Relaxed structures from a DFT study of interstitial H near the interface of orthorhombic Hf0.5Zr0.5O2(100) on amorphous Al2O3

They can include metastable forms and reference structures, such as a clean host or a free molecule. Learned potentials proposed many of the starting structures, and made any amorphous part.

A periodic cell (Al108HHf50O362Zr50, charge +1), relaxed in HSE06:
571
Lattice="11.3553 11.343 0 -11.2586 11.343 0 0 0 24.4208" pbc="T T T"
O -7.691 8.173 0.115
O 3.619 8.178 0.116
O -3.772 8.675 0.108
O 7.53 8.682 0.104
O -6.822 10.775 0.095
O 4.485 10.779 0.093
O -5.053 12.942 0.098
O 6.259 12.938 0.095
O -4.148 15.309 0.055
O 7.164 15.307 0.053
O 1.393 3.395 0.179
O -2.675 6.107 0.176
O 1.429 14.739 0.169
O -6.557 15.839 0.234
O 4.752 15.834 0.228
O -2.63 17.451 0.167
O -1.233 10.077 0.394
O 10.074 10.075 0.384
O -0.17 6.464 0.521
O -9.496 10.989 0.515
O 1.81 10.994 0.523
O -2.276 13.53 0.497
O 9.027 13.529 0.483
O -0.122 17.806 0.514
Zr -4.894 11.111 0.945
Zr 6.413 11.107 0.941
Zr -2.438 4.249 1.149
Zr 4.144 6.386 1.055
Zr -9.344 12.979 1.135
Zr 1.957 12.986 1.134
Zr -2.39 15.593 1.147
Zr 4.195 17.724 1.051
Zr -0.207 8.319 1.233
Zr -0.157 19.661 1.224
Hf 1.076 5.067 1.42
Hf 1.122 16.41 1.414
Hf -3.752 7.213 1.506
Hf -8.059 9.73 1.458
Hf 3.244 9.733 1.46
Hf 9.918 11.961 1.544
Hf -5.72 14.387 1.466
Hf 5.587 14.383 1.459
Hf -3.705 18.557 1.499
Hf -1.391 11.962 1.552
O -7.479 13.17 1.81
O 3.824 13.17 1.806
O -3.152 10.96 1.967
O 8.157 10.962 1.961
O -0.659 4.052 2.079
O 1.535 8.612 2.079
O -0.613 15.4 2.083
O 1.584 19.954 2.071
O -5.381 6.189 2.238
O 5.926 6.191 2.238
O -1.858 7.924 2.424
O -1.809 19.269 2.413
O 0.415 1.144 2.486
O 2.795 5.648 2.524
O -6.221 10.219 2.465
O 5.084 10.217 2.461
O 0.462 12.487 2.491
O 2.843 16.989 2.517
O -3.954 14.76 2.564
O 7.354 14.757 2.556
O -7.452 8.005 2.736
O 3.852 8.005 2.736
O -5.205 12.565 2.709
O 6.1 12.561 2.703
O 1.624 3.405 2.793
O -2.943 5.67 2.803
O 1.671 14.746 2.785
O -2.894 17.016 2.794
O -0.752 10.29 2.875
O -0.702 21.634 2.866
O 0.38 6.415 3.103
O -4.206 8.552 3.103
O 7.1 8.552 3.097
O 2.647 10.95 3.119
O -8.658 10.953 3.113
O 0.43 17.76 3.095
O -1.862 13.121 3.213
O 9.446 13.122 3.203
O -6.378 15.3 3.216
O 4.929 15.299 3.209
Zr -2.511 9.655 3.708
Zr 8.797 9.653 3.699
Zr -6.91 11.977 3.721
Zr 4.393 11.976 3.719
Zr -0.16 2.891 3.776
Zr 2.11 7.429 3.788
Zr -0.113 14.234 3.776
Zr 2.161 18.771 3.781
Zr -4.718 5.127 3.858
Zr -4.667 16.473 3.858
Hf 3.073 4.087 4.114
Hf -1.422 6.367 4.079
Hf -5.976 8.649 4.085
Hf 5.328 8.645 4.081
Hf -10.501 10.893 4.092
Hf 0.804 10.894 4.101
Hf -3.699 13.186 4.076
Hf 7.609 13.182 4.065
Hf 3.12 15.427 4.106
Hf -1.373 17.708 4.069
O -3.57 11.118 4.637
O 7.739 11.116 4.631
O -8.062 13.368 4.633
O 3.246 13.369 4.634
O -1.286 4.339 4.67
O -5.843 6.619 4.711
O 5.456 6.615 4.71
O 0.959 8.862 4.662
O -1.237 15.684 4.672
O 1.012 20.205 4.654
O 0.16 1.279 5.119
O 2.418 5.827 5.128
O -2.085 8.1 5.093
O -6.607 10.389 5.117
O 4.697 10.386 5.112
O 0.204 12.625 5.126
O 2.47 17.169 5.118
O -2.034 19.442 5.082
O -4.317 14.878 5.183
O 6.992 14.872 5.17
O 1.321 3.546 5.414
O -3.2 5.824 5.398
O -7.741 8.121 5.385
O 3.563 8.12 5.386
O -0.921 10.367 5.448
O -5.443 12.638 5.379
O 5.862 12.634 5.37
O 1.37 14.889 5.409
O -3.156 17.17 5.378
O -0.871 21.705 5.439
O -0.17 6.575 5.816
O -4.67 8.86 5.806
O 6.637 8.859 5.795
O -9.202 11.092 5.827
O 2.102 11.093 5.833
O -2.407 13.376 5.827
O 8.907 13.375 5.814
O -6.908 15.643 5.845
O 4.406 15.648 5.831
O -0.119 17.919 5.807
Zr -2.554 4.072 6.408
Zr 4.231 6.361 6.408
Zr -0.298 8.628 6.406
Zr -4.791 10.898 6.388
Zr 6.511 10.889 6.378
Zr -9.296 13.126 6.396
Zr 2 13.127 6.402
Zr -2.509 15.425 6.409
Zr 4.28 17.704 6.4
Zr -0.242 19.968 6.397
Hf 0.966 5.144 6.725
Hf -3.541 7.42 6.719
Hf -8.045 9.696 6.737
Hf 3.258 9.691 6.74
Hf -1.276 11.958 6.724
Hf 10.034 11.952 6.71
Hf -5.761 14.216 6.744
Hf 5.537 14.214 6.725
Hf 1.013 16.484 6.719
Hf -3.491 18.759 6.706
O -0.724 3.993 7.31
O -5.227 6.269 7.266
O 6.081 6.269 7.26
O 1.532 8.59 7.313
O -2.99 10.83 7.323
O 8.312 10.841 7.32
O -7.473 13.064 7.31
O 3.825 13.072 7.311
O -0.677 15.336 7.31
O 1.587 19.94 7.307
O 0.462 1.11 7.723
O 2.731 5.669 7.718
O 0.506 12.456 7.734
O 7.305 14.744 7.729
O 2.782 17.01 7.7
O -1.779 7.946 7.771
O -6.254 10.204 7.796
O 5.047 10.201 7.791
O -3.996 14.757 7.756
O -1.73 19.295 7.756
O -2.868 5.668 8.028
O -7.403 7.952 8.008
O 3.897 7.954 8.008
O -0.66 10.201 8.041
O -5.114 12.495 8.045
O 6.177 12.485 8.026
O -2.806 17.015 7.986
O -0.611 21.544 8.034
O 1.621 3.386 8.054
O 1.66 14.734 8.056
O 7.176 8.52 8.448
O 0.38 6.291 8.466
O -4.13 8.525 8.461
O -8.606 10.815 8.498
O 2.692 10.812 8.501
O -1.848 13.116 8.485
O 9.465 13.113 8.463
O -6.352 15.329 8.492
O 4.957 15.335 8.48
O 0.44 17.639 8.451
Zr -0.175 2.844 9.029
Zr -4.688 5.152 9.008
Zr 2.124 7.382 9.012
Zr -6.864 11.924 9.047
Zr 4.429 11.915 9.047
Zr -0.147 14.206 9.047
Zr -4.625 16.5 9.009
Zr 2.179 18.715 9.007
Zr -2.453 9.713 9.079
Zr 8.853 9.698 9.073
Hf -10.47 10.8 9.29
Hf 0.828 10.809 9.303
Hf -1.367 17.725 9.349
Hf 3.11 4.003 9.368
Hf -1.416 6.376 9.37
Hf -5.922 8.581 9.39
Hf 5.392 8.571 9.4
Hf 7.652 13.148 9.352
Hf -3.645 13.19 9.42
Hf 3.155 15.337 9.359
O -5.891 6.545 9.847
O 5.383 6.532 9.833
O 0.944 8.806 9.936
O 1.009 20.148 9.928
O -1.22 4.337 9.997
O -3.583 11.166 9.987
O 7.727 11.159 9.973
O -8.048 13.313 9.953
O 3.258 13.309 9.954
O -1.176 15.707 10.003
O 2.538 17.071 10.235
O 0.215 1.176 10.291
O 2.446 5.725 10.253
O 0.251 12.533 10.303
O -4.215 14.934 10.336
O 7.112 14.893 10.281
O -2.007 8.107 10.424
O -1.942 19.452 10.41
O -6.543 10.328 10.508
O 4.753 10.327 10.506
O -3.184 17.228 10.544
O -3.215 5.841 10.641
O -0.992 10.425 10.641
O 10.323 10.421 10.636
O 1.308 3.471 10.72
O -7.752 8.052 10.67
O 3.533 8.057 10.667
O -5.514 12.694 10.729
O 5.795 12.684 10.718
O 1.368 14.824 10.722
O -4.508 8.894 11.019
O 6.795 8.898 11.004
O 8.967 13.345 11.123
O -0.181 6.608 11.194
O -9.173 10.922 11.197
O 2.121 10.926 11.195
O -2.364 13.362 11.168
O -6.893 15.58 11.238
O 4.448 15.573 11.222
O -0.116 17.954 11.174
Zr -9.378 12.894 11.525
Zr 1.919 12.9 11.531
Zr -2.675 4.012 11.564
Zr 4.115 6.282 11.639
Zr 4.171 17.609 11.638
Zr -0.181 20.084 11.646
Zr -0.238 8.754 11.663
Zr -4.79 10.873 11.708
Zr 6.518 10.857 11.698
Zr -2.637 15.501 11.653
Hf 0.836 5.061 11.88
Hf -3.443 7.46 11.942
Hf 0.848 16.39 11.897
Hf -3.376 18.76 11.958
Hf -7.905 9.531 12.117
Hf 3.396 9.54 12.118
Hf 10.077 11.922 12.173
Hf -1.251 11.956 12.179
Hf -5.948 14.071 12.24
Hf 5.357 14.056 12.238
O 5.906 6.848 12.342
O -5.35 6.792 12.365
O -0.891 4.224 12.698
O 2.36 5.95 12.734
O -2.87 10.674 12.719
O 8.452 10.685 12.712
O -0.812 15.469 12.657
O 2.413 17.265 12.721
O 1.509 8.543 12.799
O -7.864 13.322 12.781
O 3.451 13.323 12.776
O 1.567 19.875 12.791
O 0.366 1.676 12.909
O 0.431 12.988 12.93
O 7.143 14.764 12.946
O -4.168 14.718 12.963
O -0.186 10.357 13.118
O -2.95 17.049 13.095
O -1.576 19.43 13.118
O -0.114 21.706 13.104
O -1.617 8.078 13.159
O -6.084 9.767 13.175
O 5.21 9.806 13.177
O -5.171 12.246 13.223
O 6.166 12.264 13.212
O -2.878 5.696 13.267
H -1.926 5.476 13.357
O -7.47 7.681 13.42
O 3.821 7.719 13.439
O -3.902 8.231 13.846
O 7.393 8.254 13.828
O -1.902 2.035 13.868
Al -0.348 3.006 13.942
O 1.349 3.903 13.888
Al -5.673 7.808 13.889
Al 5.632 7.802 13.896
O -8.419 10.427 13.907
O 2.877 10.447 13.902
O -1.835 13.317 13.905
Al -0.3 14.329 13.946
O 1.406 15.223 13.904
Al 2.166 18.496 14.044
Al 2.115 7.177 14.057
Al -2.637 9.514 14.094
Al 8.673 9.504 14.082
O 4.457 15.147 14.136
Al 2.861 2.913 14.198
Al 1.206 9.934 14.202
Al 2.928 14.261 14.195
O -6.867 15.142 14.151
Al 1.263 21.25 14.203
Al -3.344 14.072 14.363
Al 7.953 14.124 14.366
O 0.297 6.386 14.493
O 0.364 17.718 14.46
Al -3.58 17.09 14.744
Al -1.079 18.698 14.732
O -5.383 6.081 14.803
O 5.923 6.083 14.79
Al -1.08 7.435 14.813
Al 6.461 11.685 14.844
Al -3.649 5.802 14.939
Al -4.865 11.671 14.854
Al -7.094 9.94 15.033
Al 4.226 9.956 15.006
Al 4.466 5.179 15.207
Al 4.511 16.518 15.206
O 1.563 8.439 15.298
O -3.542 10.542 15.279
O 7.783 10.553 15.259
O 2.801 17.154 15.348
O 1.652 19.762 15.288
Al 0.964 4.975 15.416
O 2.748 5.827 15.351
O -1.27 9.116 15.425
O -3.169 15.488 15.409
Al 1.011 16.311 15.405
O -1.213 20.396 15.383
O -3.205 4.164 15.471
O -6.024 8.523 15.495
O 5.282 8.535 15.491
O -4.256 13.151 15.497
O 7.06 13.173 15.488
O -0.504 3.874 15.594
O -10.528 10.971 15.637
O 0.79 11.005 15.64
O -9.002 13.484 15.556
O 2.391 13.487 15.576
O -0.457 15.22 15.585
O -2.335 17.945 15.728
O -2.344 6.659 15.791
O -6.254 11.324 15.812
O 5.071 11.332 15.803
O -8.065 9.927 16.547
O 3.249 9.938 16.523
Al -9.644 12.264 16.525
Al 1.716 12.271 16.519
Al -0.275 10.015 16.611
Al -0.245 21.305 16.585
Al -1.911 3.957 16.709
Al -1.895 15.345 16.652
O 4.435 4.904 16.958
Al -5.177 8.158 17.01
Al 6.116 8.151 17.004
Al 2.212 8.653 16.956
Al -3.091 10.314 16.975
Al 8.205 10.299 16.956
O 4.493 16.248 16.959
Al 2.256 19.976 16.957
O 1.164 5.245 17.233
Al -3.931 13.341 17.194
Al 7.383 13.334 17.189
O 1.211 16.578 17.225
O -2.225 2.306 17.325
O 7.853 8.625 17.323
O -2.181 13.685 17.273
O -4.622 6.445 17.382
O -3.448 8.641 17.36
O 9.804 10.88 17.432
O -4.615 17.806 17.427
Al 2.918 5.674 17.496
O -1.493 10.929 17.459
Al -6.98 11.012 17.502
Al 4.345 11.005 17.493
Al 2.964 17.001 17.495
Al -2.726 6.902 17.726
O 7.333 11.637 17.735
Al -2.707 18.225 17.677
O 0.43 1.353 17.785
O 3.095 7.395 17.772
O 0.724 9.193 17.82
O -3.954 11.65 17.765
O -8.482 11.999 17.844
O 0.522 12.737 17.759
O 3.136 18.72 17.779
O 0.76 20.505 17.808
O -5.96 9.425 17.931
O 5.35 9.43 17.932
O 2.838 11.978 17.861
O -4.818 14.578 17.885
O 6.498 14.572 17.889
Al -5.326 16.21 17.913
Al 5.989 16.203 17.912
O -2.277 5.087 18.011
O -2.276 16.427 17.988
Al -1.146 12.571 18.201
O -0.963 7.176 18.284
Al 10.121 12.486 18.299
O -0.935 18.494 18.264
Al 0.221 5.871 18.613
Al 0.256 17.195 18.6
O -6.208 11.648 19.006
O 5.106 11.654 19.008
Al -9.625 12.435 19.18
Al 1.685 12.425 19.182
O 3.107 5.358 19.311
Al 0.056 8.36 19.324
O 3.149 16.684 19.31
Al 0.085 19.679 19.306
Al 6.931 11.468 19.448
O 1.228 7.022 19.489
Al -4.377 11.454 19.477
O 1.257 18.342 19.491
Al -6.314 9.221 19.614
Al 5.008 9.233 19.62
O -3.321 6.816 19.716
O -5.406 16.29 19.678
O 5.91 16.291 19.673
O -3.279 18.152 19.724
O -1.103 2.154 19.805
O 1.678 2.85 19.75
O -0.437 4.761 19.807
Al 3.063 7.258 19.773
O -8.09 9.196 19.844
O -1.084 13.444 19.777
O 1.713 14.181 19.757
O -0.417 16.068 19.772
Al 3.099 18.586 19.767
O -6.311 7.479 19.859
O 4.998 7.493 19.872
O 3.23 9.213 19.851
O 8.878 11.555 19.93
Al -2.251 5.145 19.974
O -10.781 11.188 19.991
O 0.522 11.186 19.99
Al -2.225 16.48 19.959
O -2.521 11.51 20.065
O -1.434 20.249 20.14
O -1.47 8.914 20.154
O -3.194 3.721 20.323
Al 3.05 3.891 20.252
Al 6.306 6.465 20.349
O -6.818 14.183 20.34
O 4.495 14.18 20.335
O -3.149 15.042 20.318
Al 3.09 15.22 20.254
Al 0.098 3.223 20.433
Al -4.997 6.464 20.353
O -4.91 10.023 20.364
O 6.429 10.04 20.358
Al 4.476 12.425 20.449
O -4.474 12.982 20.368
O 6.877 12.979 20.36
Al 0.115 14.535 20.414
O -8.501 11.886 20.506
O 2.801 11.89 20.516
Al -6.822 12.428 20.451
Al -4.996 14.73 20.481
Al 6.322 14.728 20.48
Al -2.682 13.313 20.647
Al 8.656 13.349 20.638
Al -9.253 10.24 20.75
Al -1.074 10.607 20.675
Al 10.255 10.587 20.663
Al 2.055 10.243 20.759
O 0.831 8.944 20.987
O 0.864 20.288 20.974
Al -2.354 19.041 21.149
Al -2.396 7.711 21.156
O -1.992 6.006 21.577
O -1.94 17.336 21.567
O 3.039 7.178 21.812
O 3.083 18.514 21.807
O 2.506 4.303 21.944
O 2.547 15.635 21.942
O -3.568 8.717 22.041
O 7.74 8.714 22.037
O -6.267 11.644 21.972
O 5.042 11.648 21.966
O 0.221 2.77 22.138
O -4.886 6.261 22.086
Al -4.996 10.299 22.116
Al 6.314 10.308 22.111
O 0.245 14.098 22.124
O -4.842 17.607 22.086
O -5.038 14.877 22.292
O 6.28 14.867 22.29
Al 0.268 8.123 22.422
O -8.525 10.094 22.419
O 2.782 10.101 22.428
O -1.018 10.568 22.426
O 10.271 10.57 22.413
O -2.538 13.413 22.415
O 8.786 13.41 22.406
O 0.514 17.699 22.448
Al 0.316 19.455 22.411
O 0.466 6.365 22.453
O -6.012 8.89 22.563
O 5.296 8.9 22.554
Al 2.172 17.245 22.649
Al 2.125 5.912 22.652
Al -7.715 8.551 22.806
Al 3.595 8.558 22.809
Al 1.795 2.987 22.93
O -1.444 7.993 22.909
Al 1.821 14.321 22.919
O -1.396 19.329 22.897
Al -4.714 7.784 23.12
Al 6.59 7.788 23.115
Al -7.625 11.481 23.113
Al 3.684 11.488 23.113
Al -1.246 6.007 23.304
Al -1.202 17.344 23.295
Al -1.121 2.475 23.424
Al -2.467 9.583 23.417
Al 8.839 9.58 23.407
O -3.892 10.865 23.405
O 7.42 10.87 23.395
O -8.529 12.946 23.399
O 2.769 12.946 23.394
Al -3.984 13.85 23.394
Al -1.086 13.813 23.429
Al 7.344 13.843 23.399
Al -5.205 16.335 23.415
Al 6.107 16.327 23.412
O -1.269 4.229 23.785
O 0.808 8.943 23.847
Al 0.237 10.68 23.831
O -1.222 15.569 23.785
O 0.852 20.285 23.832
Al 0.283 22.022 23.821
O -0.172 1.093 24.233
O -0.125 12.439 24.24
O -5.382 6.684 24.34
O 5.922 6.691 24.34
O 2.424 5.832 24.379
O 2.473 17.17 24.375
